DFT results

V$_3$Rh$_5$ (space group Cmmm, orthorhombic) by r²SCAN -> electrons per atom (filled shells, V 3d) 3.8, band centre from the Fermi level (filled shells, V 3d) -2.27 eV, electrons per atom (filled shells, Rh 4d) 8.2, band centre from the Fermi level (filled shells, Rh 4d) -3.25 eV
CaCu$_6$Ge$_2$ (space group P4/mmm, tetragonal) by r²SCAN -> electrons per atom (filled shells, Cu 3d) 9.8, band centre from the Fermi level (filled shells, Cu 3d) -3.13 eV, electrons per atom (filled shells, Ge 4s) 1.5, band centre from the Fermi level (filled shells, Ge 4s) -9.06 eV, electrons per atom (filled shells, Ge 4p) 3.6, band centre from the Fermi level (filled shells, Ge 4p) -3.28 eV
Li$_4$MnTi$_3$S$_8$ (space group R-3m, rhombohedral) by r²SCAN -> electrons per atom (filled shells, Mn 3d) 5.3, band centre from the Fermi level (filled shells, Mn 3d) -3.39 eV, electrons per atom (filled shells, Ti 3d) 2.6, band centre from the Fermi level (filled shells, Ti 3d) -3.38 eV, electrons per atom (filled shells, S 3p) 4.9, band centre from the Fermi level (filled shells, S 3p) -3.90 eV
KAc2RuO5 (space group P4/mbm) by r²SCAN -> electrons per atom (filled shells, K 3p) 5.9, band centre from the valence band top (filled shells, K 3p) -13.18 eV, electrons per atom (filled shells, Ac 6d) 1.1, band centre from the valence band top (filled shells, Ac 6d) -2.76 eV, electrons per atom (filled shells, Ac 5f) 0.4, band centre from the valence band top (filled shells, Ac 5f) -2.22 eV
BaGaAl$_3$ (space group I4mm, tetragonal) by r²SCAN -> electrons per atom (filled shells, Al 3p) 2.3, band centre from the Fermi level (filled shells, Al 3p) -3.21 eV
V$_6$Mo$_5$Si (space group Immm, orthorhombic) by r²SCAN -> electrons per atom (filled shells, V 3d) 3.9, band centre from the Fermi level (filled shells, V 3d) -1.83 eV, electrons per atom (filled shells, Mo 4d) 5.4, band centre from the Fermi level (filled shells, Mo 4d) -2.33 eV, electrons per atom (filled shells, Si 3p) 3.1, band centre from the Fermi level (filled shells, Si 3p) -3.89 eV
C$_{14}$H$_{18}$BrNO$_4$S (space group P2$_1$, monoclinic) by r2SCAN+rVV10 -> electrons per atom (filled shells, N 2p) 3.7, band centre from the valence band top (filled shells, N 2p) -4.71 eV, electrons per atom (filled shells, S 3p) 1.6, band centre from the valence band top (filled shells, S 3p) -6.89 eV, electrons per atom (filled shells, Br 4p) 5.2, band centre from the valence band top (filled shells, Br 4p) -0.99 eV
Na$_3$Pu$_2$ZrS$_6$ (space group C2/m, monoclinic) by r²SCAN -> electrons per atom (filled shells, Pu 6d) 2.0, electrons per atom (filled shells, Pu 5f) 5.4, band centre from the Fermi level (filled shells, Pu 5f) -1.00 eV, electrons per atom (filled shells, Zr 4d) 2.6, electrons per atom (filled shells, S 3p) 4.8, band centre from the Fermi level (filled shells, S 3p) -3.97 eV